[HSE06-D3//r²SCAN+rVV10] AlCl3/a-SiO2 with 4.1 surface OH groups per nm², 0.69 intact molecules per nm² (remark: the same calculation in r2SCAN+rVV10 missed its lab check; one small patch, and a learned potential made the glass; the surface is metastable, as it has a lower form): adsorption energy E_ads, with ½ E(Al2Cl6) as the adsorbate reference = -1.17 eV
[LAK] an O vacancy in a stack of amorphous Al2O3 between TiN(001) electrodes with 5.2 more O per nm², 5.9 Å from the electrode's outer plane at interface 2, in the amorphous Al2O3, at a site bonded to 3 Al, 8.6×10¹³ per cm² (remark: one site in one model): stable charge state for EF at the electrode Fermi level = 2 e, defect-to-electrode electron transfer (Bader charge analysis) = 0.81
[r2SCAN meta-GGA] amorphous multicomponent oxide with In, Ga and Zn cations in a mole ratio of 1:2:1, O atom (bonded to 1 In, 1 Ga and 2 Zn; 2.64 Å from the defect) at an O vacancy (charge 0; the missing O was bonded to 1 In, 2 Ga and 1 Zn; nearest metals In at 1.4 Å, Ga at 1.8 Å, Zn at 2.5 Å, Ga at 2.5 Å and Ga at 3.5 Å) (remark: such values missed their lab check; a learned potential made the glass): ¹⁷O quadrupolar coupling constant C_Q = -2.82 MHz, EFG asymmetry parameter η = 0.73
[rev-vdW-DF2] cyclo[CH(O)CH2CH2CHCHCH2CH2CH]* on Cu(111): q_ads (Bader) = -0.76 e, change in work function due to adsorption of one adsorbate per 0.9 nm² = -0.49 eV, maximum harmonic vibrational wavenumber of the adsorbate = 3055 cm-1
[r²SCAN-D4//ωB97X-D3(BJ)] gas-phase dissociative electron attachment e⁻ + Co(NMe2) → Co + NMe2⁻ (remark: not checked against measurements; a ground state's spin is unsure): thermochemical onset at 0 K = 1.88 eV
[r²SCAN with semicore states] amorphous phase of InGaZnO4 (3 K/ps quench), O atom (bonded to 1 In, 1 Ga and 1 Zn at 1.82 to 2.13 Å), undefected host, quenched structure no. 3 (remark: such values missed their lab check; a learned potential made the glass): ¹⁷O quadrupolar coupling constant C_Q = 4.57 MHz
[r²SCAN+rVV10] an SnS-type monolayer of SnTe, at -2% strain along the armchair axis with the other axis held, uniform polarization reversal at fixed lattice, at the transition state (remark: not checked against measurements): closest Sn–Te contact around 5-coordinate Sn = 2.90 Å, longest Sn-Te distance for 5-coordinate Sn = 3.31 Å
[rev-vdW-DF2 on r²SCAN+rVV10 geometries] silicon (amorphous, hydrogenated, 10 at.% H, cell formula H12Si108), one HCl molecule (remark: not checked against measurements; a learned potential made the glass; for the intact gas, which may also react with the glass; may be too low, as a cell with no path isn't counted): energy barrier for permeation from the gas phase to the highest saddle point on the most favourable path through the glass, median across 2 simulation cells = 2.22 eV, median migration energy Em of 2 model cells (deepest site to the peak of the lowest-barrier path across the glass) = 2.11 eV
[r²SCAN ΔSCF] HfZrO4 (Pc), vacancy of O next to interstitial H, polar orthorhombic phase, Hf and Zr in alternate (001) planes, charge -3, on the O site with 2 Zr at 2.04 to 2.16 Å and 1 Hf at 2.13 Å, atom: Hf with 1 H at 2.04 Å and 6 O at 2.04 to 2.22 Å, 2.0 Å from the defect (remark: such values missed their lab check, which had only other elements; the frozen core may make Hf's shifts 10 to 20% too large; less sure, as charge may have moved towards the hole): Hf 4f core-level shift (CLS) referenced to the ideal bulk crystal = -0.75 eV, final-state relaxation contribution to the Hf 4f BE shift from the perfect-lattice value = -0.47 eV
[PBE0-D3(BJ)] the gas-phase reaction GaH2(NMe2) → GaH2 + NMe2: Ga-N bond distance to the departing ligand in the reactant complex = 1.810 Å, total Wiberg-Mayer bond order to the leaving ligand = 1.08, relaxed force constant of the breaking bond = 375 N/m, Bader charge of the leaving ligand in the reactant = -0.52 e, electronic dissociation energy to unrelaxed fragments = 344 kJ/mol
[r²SCAN-D4//ωB97X-D3(BJ)] dissociation of gaseous FeI(CO)4 into FeI(CO)3 and CO (remark: not checked against measurements; a ground state's spin is unsure): bond dissociation energy at 0 K = 1.42 eV
[DFT (PBEsol)] wurtzite-type GaN with calcium substituted on 4.17% and silicon on 4.17% of the cation sites, 0 GPa, Ga44Ca2Si2N48 quasirandom supercell, single configuration, one polar domain (remark: the same calculation in r2SCAN+rVV10 missed its lab check): d33 piezoelectric coefficient = 3.1 pm/V, d31 piezoelectric coefficient = -1.6 pm/V, d15 piezoelectric coefficient = -3.6 pm/V, effective thin-film piezoelectric constant d33,f, clamped in plane, along c = 2.19 pm/V
[ωB97M-V/SMD//B3LYP-D4] aqueous cleavage of the Si-Si bond of Si(OH)-Si under the dimer of a nine-atom cage cut from Si(100) and capped with H (a cluster model of silicon) by HF, with 3 extra explicit water molecules and 1 M etchant, via an associative route (remark: this method missed its lab check): E_elec(RC) rel. to isolated reactants = -33.0 kJ/mol, TS1 electronic energy relative to infinitely separated reactants (Si-F bond forming, 2 H transfers) = -2.1 kJ/mol, electronic energy of the first intermediate (adduct) relative to the separated reactants = -9.8 kJ/mol, electronic energy of the second transition state (Si–Si bond breaking) with respect to the isolated reactants = 19.3 kJ/mol, ΔE_elec of INT2 (bond broken, new group on the center) vs. separated reactants = 14.0 kJ/mol, ΔE(TS3) vs. separated reactants (2 H transfers) = 24.8 kJ/mol
[RPBE//rev-vdW-DF2] Ni(cyclo[CCHCHCHCH])(CH2CHCH2) adsorbed on Al/Ni-terminated NiAl(110) precovered with 3.2 I per nm², surface cell area 0.94 nm² (remark: the same calculation in rev-vdW-DF2 missed its lab check on clean surfaces; the layer rearranges into a higher form than its reference, and a lower one may exist): E_f [reference phases: Ni(s), CH4(g), H2(g)] = 11.97 eV, change in adsorbate binding energy from the clean surface (positive = weakened, negative = strengthened) = 0.84 eV
[r²SCAN-D4//ωB97X-D3(BJ)] unimolecular decomposition of SiFBr(g) to SiBr(g) and F(g) (remark: not checked against measurements): bond dissociation energy at 0 K = 6.17 eV
[PBEsol + dilute-defect thermodynamics] Pd2Si (P-62m, No. 189), 0.2 at% Pd above stoichiometry (remark: the same calculation in r2SCAN missed its lab check on diffusion in compounds; the crystal distorts easily, so it may depend on the cell): effective activation energy for Pd-vacancy-mediated diffusion in the basal plane at 300 °C (formation + migration) = 2.83 eV, effective activation energy for Pd interstitial-mediated diffusion in the basal plane at 300 °C (formation + migration) = 0.50 eV
[r²SCAN+rVV10] hydrogen ad-atom on a free-standing GaTe sheet one layer thick: stable charge state at midgap Fermi level = 1 e
[rev-vdW-DF2//r²SCAN+rVV10] (010)-oriented β-Ga2O3 with a hydroxylated surface (5.8 terminal and 5.8 bridging OH/nm² before exchange) on which fluorine has displaced 2.9 OH/nm², 1.37 nm² surface cell: modification-induced vacuum level shift, measured against the potential deep inside the slab = 0.76 eV
[DD-PBE0] self-trapped holes (a peroxide at charge +2) in amorphous In-Zn oxide (In:Zn = 1:2), mean over sites at the top of the valence band (remark: a learned potential made the glass; not checked against measurements, and a related check on crystals missed): (2+/0) CTL below the CBM = 1.68 eV, (2+/0) CTL above the VBM = 1.04 eV
[r2SCAN meta-GGA] amorphous In-Zn oxide (In:Zn = 1:1), Zn atom (bonded to 5 O; 2.75 Å from the defect) at an O vacancy holding one H (charge +1; as H on metal; the missing O was bonded to 3 In and 1 Zn; nearest metals Zn at 1.9 Å, In at 2.2 Å, In at 2.6 Å, In at 2.7 Å and Zn at 2.7 Å) (remark: such values missed their lab check; a learned potential made the glass): electric quadrupole interaction constant C_Q(⁶⁷Zn) = -16.2 MHz, EFG asymmetry parameter η = 0.76
[r²SCAN+rVV10] polar o-HfO2 with 6.25% of the cations replaced by Ti, fully relaxed, single Hf30Ti2O64 SQS (remark: not checked against measurements): tr(ε∞)/3 = 4.87
[PBE0-D3(BJ)//ωB97X-D3(BJ)] gaseous W(PF3), name: (trifluorophosphine)tungsten (remark: the singlet is spin-contaminated, so the true gap may differ much; a ground state's spin is unsure): singlet energy relative to the quintet (without ZPE) = 0.53 eV
[scalar-relativistic r²SCAN] pair of neutral Al and Br atoms in vacuum, energetically lowest electronic state obtained: ε_HOMO(R = 1.1 Å) = -3.78 eV, ε_HOMO(R = 1.2 Å) = -4.10 eV, ε_HOMO(R = 1.3 Å) = -4.37 eV, ε_HOMO(R = 1.4 Å) = -4.57 eV, ε_HOMO(R = 1.5 Å) = -4.74 eV, ε_HOMO(R = 1.6 Å) = -4.90 eV
[PBEsol on r²SCAN+rVV10 geometries] perovskite-type SrHfO3, film orientation (001), biaxial strain +2%, space group Pnma (No. 62), pseudocubic frame with a ≤ b (remark: not checked against measurements): average strontium Born charge along a = 2.54 e, average Z*bb(Sr) = 2.54 e, mean Sr Born charge Z* parallel to the c axis = 2.44 e, average hafnium Born charge along a = 5.66 e, average Z*bb(Hf) = 5.66 e, mean Hf Born charge Z* parallel to the c axis = 5.82 e
[optB88-vdW//rev-vdW-DF2] the reaction Ti(Cp)* → Ti(cyclo[CCHCHCHCH])* + H* on Si/Ti-terminated C54-TiSi2(131) (axes a < b < c) (remark: this method puts whole depositions too far uphill): reaction energy with each species adsorbed separately = 0.41 eV
[r²SCAN+rVV10] Si(100) (2×1) reconstructed surface with every dimer atom capped by one Cl, reaction SiH4 → SiH3* + H* (opening one of the surface's Si-Si bonds), 1.18 nm² supercell: length of the new Si-Si bond in the product = 2.36 Å, final-state (FS) bond length of the new H–Si bond = 1.50 Å
[optB88-vdW//rev-vdW-DF2] Co(cyclo[CCHCHCHCH]) adsorbed on Si-terminated CoSi2(111) (remark: the same calculation in rev-vdW-DF2 missed its lab check): E_f [reference phases: Co(s), CH4(g), H2(g)] = 5.02 eV
[r²SCAN with a full core hole] amorphous multicomponent oxide with In, Ga and Zn cations in a mole ratio of 5:1:3, O atom (neighbours Ga at 1.83 Å (which has 4 O), In at 2.03 Å (5 O), In at 2.15 Å (6 O)), quenched structure 3, no defects, broadening of 1 eV, energy axis shifted so the ZnO peak matches experiment (remark: such values missed their lab check; a learned potential made the glass): O K-edge absorption onset at a cross section of 0.25 Mb = 532.04 eV, O K-edge XAS centroid (528–548 eV) = 538.70 eV, position of the 1st of 3 absorption peaks at the O K edge = 535.1 eV, E_peak (O K-edge XAS, 2nd of 3 peaks) = 541.7 eV, energy position of peak 3 of 3 in the O K-edge absorption spectrum = 545.9 eV
[ωB97M-V//r²SCAN+rVV10] SiMe2Cl2 adsorbed on amorphous Al2O3 with 7.2 OH per nm², coverage 0.90 per nm², reacted: split into SiC2H6Cl (on O) and Cl (unbound), 1 Si-Cl bond opened (remark: not checked against measurements; one small patch, and a learned potential made the glass; the surface is metastable, as it has a lower form; other products may be lower): energy change on reactive adsorption of the gas-phase molecule (negative if exothermic) = -1.50 eV
[r²SCAN+rVV10//rev-vdW-DF2] H-transfer step from adsorbed BH2F to the Ru(0001) surface, BH2F* → BHF* + H* (remark: the same calculation in rev-vdW-DF2 missed its lab check; a reactant or product has no intact minimum): transition-state energy relative to the gas-phase reactant = -2.46 eV
[r²SCAN + Boltzmann transport with a constant mean free path] Hf3Ge2 (P4/mbm, No. 127), DFT-r2SCAN optimised crystal structure (remark: this method missed its lab check): apparent carrier concentration from the magnitude of the mean Hall coefficient at 295 K = 3.74 ×10²² cm⁻³, Hall mobility μH at 295 K per nanometer of mean free path = 1.04 cm2/V·s
[RPBE//rev-vdW-DF2] *AlH(CH3)2F → *AlH(CH3)2 + *F on Al3Ti(110) (Al-terminated) (remark: this method puts whole depositions too far uphill): reaction energy with each species adsorbed separately = 0.53 eV